compound, system, theory, remark, gallium-71 quadrupolar coupling C_Q [MHz]
"InGaZnO4 (amorphous, quench rate = 270 K/ps)", "Ga atom (bonded to 4 O; 3.38 Å from the defect) at an O vacancy holding one H (charge +1; as H on metal; the missing O was bonded to 2 In and 1 Ga; nearest metals Ga at 1.9 Å, In at 2.3 Å, In at 2.6 Å, Zn at 2.8 Å and In at 3.1 Å)", LAK on r2SCAN geometries, such values missed their lab check; a learned potential made the glass, 15.1